Simulation summary

Compound  Case  Theory  Result
gaseous VO(NH2)  name: amidooxovanadium  ωB97X-D3(BJ)  net atomic charge of vanadium in the Hirshfeld scheme 0.64 e; net atomic charge of oxygen in the Hirshfeld scheme -0.42 e; total Hirshfeld charge of the coordinated NH2 group -0.21 e; Hirshfeld atomic spin population of vanadium 2.11; Hirshfeld atomic spin population of oxygen -0.12; Hirshfeld N_α − N_β for the amido ligand 0.01
gaseous VOBr3⁻  doublet, anion of: tribromooxovanadium  ωB97X-D3(BJ)  net atomic charge of vanadium in the Hirshfeld scheme 0.27 e; net atomic charge of oxygen in the Hirshfeld scheme -0.33 e; Hirshfeld charge q(Br) per atom -0.32 e; Hirshfeld atomic spin population of vanadium 0.97; Hirshfeld atomic spin population of oxygen -0.09; per-atom Br Hirshfeld spin population 0.05
gaseous VO2Cl  name: chlorodioxovanadium  ωB97X-D3(BJ)  net atomic charge of vanadium in the Hirshfeld scheme 0.75 e; Hirshfeld charge q(O) per atom -0.29 e; net atomic charge of chlorine in the Hirshfeld scheme -0.17 e
gaseous VEtCl3⁺  singlet, cation of: trichloro(ethyl)vanadium  ωB97X-D3(BJ)  net atomic charge of vanadium in the Hirshfeld scheme 0.47 e; Hirshfeld fragment charge of C2H5 0.26 e; Hirshfeld charge q(Cl) per atom 0.09 e
gaseous VCl3(SH)⁺  singlet, cation of: trichloro(sulfanyl)vanadium  ωB97X-D3(BJ)  net atomic charge of vanadium in the Hirshfeld scheme 0.41 e; minimum Hirshfeld charge on a single Cl atom 0.09 e; maximum Cl partial atomic charge (Hirshfeld) 0.14 e; net charge on the sulfhydryl group from Hirshfeld population analysis 0.27 e
gaseous VH2  name: vanadium dihydride  ωB97X-D3(BJ)  net atomic charge of vanadium in the Hirshfeld scheme 0.41 e; Hirshfeld charge q(H) per atom -0.20 e; Hirshfeld atomic spin population of vanadium 3.00; per-atom H Hirshfeld spin population 0.00
gaseous VBr4⁻  triplet, anion of: vanadium tetrabromide  ωB97X-D3(BJ)  net atomic charge of vanadium in the Hirshfeld scheme 0.16 e; Hirshfeld charge q(Br) per atom -0.29 e; Hirshfeld atomic spin population of vanadium 1.85; per-atom Br Hirshfeld spin population 0.04
gaseous VF3⁻  quartet, anion of: vanadium trifluoride  ωB97X-D3(BJ)  net atomic charge of vanadium in the Hirshfeld scheme 0.19 e; Hirshfeld charge q(F) per atom -0.40 e; Hirshfeld atomic spin population of vanadium 2.86; per-atom F Hirshfeld spin population 0.05
gaseous VMe2⁺  quintet, rearranged, cation of: dimethylvanadium  ωB97X-D3(BJ)  net atomic charge of vanadium in the Hirshfeld scheme 0.62 e; Hirshfeld atomic spin population of vanadium 3.83
gaseous V(NEtMe)⁻  quartet, anion of: (ethylmethylamido)vanadium  ωB97X-D3(BJ)  net atomic charge of vanadium in the Hirshfeld scheme -0.58 e; Hirshfeld charge on the NEtMe ligand -0.42 e; Hirshfeld atomic spin population of vanadium 2.97; Hirshfeld spin on the ethylmethylamide ligand 0.03
gaseous V(OMe)2⁺  triplet, cation of: dimethoxovanadium  ωB97X-D3(BJ)  net atomic charge of vanadium in the Hirshfeld scheme 0.98 e; partial charge on each coordinated methoxy group in the Hirshfeld scheme 0.01 e; Hirshfeld atomic spin population of vanadium 2.11; net Hirshfeld spin per methoxy fragment -0.05
gaseous VO(OiPr)⁻  quartet, anion of: isopropoxooxovanadium  ωB97X-D3(BJ)  net atomic charge of vanadium in the Hirshfeld scheme -0.04 e; q_Hirshfeld(terminal O on central V) -0.56 e; Hirshfeld (stockholder) charge of the isopropoxy moiety -0.40 e; Hirshfeld atomic spin population of vanadium 3.02; Hirshfeld N_α − N_β for the terminal O on the central V -0.08; Hirshfeld spin population of the OiPr group 0.06